Calculated properties

compound	theory	static dielectric constant κ
beryllonite (BeNaPO₄)	r²SCAN	6